First-principles data

Formula, Symmetry, System, Method, Remark, Ionization potential (IP) [eV]
BaCuAs, P213, "(001) surface, 6.6 Å film", mTASK, -, 2.10
cubic Fr2Se(110) slab, "Fm-3m, #225", d_slab = 14.9 Å, HSEsol, -, 3.49
tetragonal ordered Ga0.2Al0.8N(100) slab, "I-4, #82", d_slab = 13.9 Å, PBEsol+D3(BJ), -, 5.75
CsLiTiF6, P312, "(11-20) surface, 5.3 Å film", r²SCAN, -, 9.18
orthorhombic FeCa3N3(001) slab, "Cmcm, #63", d_slab = 7.4 Å, r²SCAN, -, 3.09
CsLiSnCl6, P312, "(11-20) surface, 13.0 Å film", GGA-PBEsol, -, 6.43
monoclinic K2HSBr(010) slab, "P2_1/m, #11", d_slab = 9.6 Å, HSE, -, 5.58
monoclinic Pt4VS3Se7, "Cm, #8", "two-dimensional structure, 2-layer-thick film", HSE06+D3(BJ), doubtful: this k-mesh is coarse for a metal, 5.50
orthorhombic NaIO3(100) slab, "Pnma, #62", d_slab = 9.6 Å, HSEsol, -, 7.92
lapieite (NiCuSbS3), -, "(010) face, d_slab = 11.1 Å", HISS, -, 5.98
trigonal MoCsTeO6(11-20) slab, "P312, #149", d_slab = 10.7 Å, HSE, -, 8.03
cubic V4MgS8(001) slab, "F-43m, #216", d_slab = 14.6 Å, HLE16, -, 7.42
trigonal Sb2Te3, "P-3m1, #164", "two-dimensional structure, 2-layer-thick film", optB88-vdW, -, 5.12
SnTiHfS6, -, "neutral Va_{Ti} in a sheet, calculated in a cell of 36 atoms", r²SCAN, -, 6.57
monoclinic ZrTl4Te4(110) slab, "C2/m, #12", d_slab = 4.0 Å, GGA-PBEsol, -, 4.51
orthorhombic Li2KAs(010) slab, "Pmmn, #59", d_slab = 9.9 Å, r²SCAN, -, 3.03